{"compound": "Al2CuCo", "space_group": "#225", "method": "r²SCAN", "mean atomic volume [Å³/atom]": 12.1}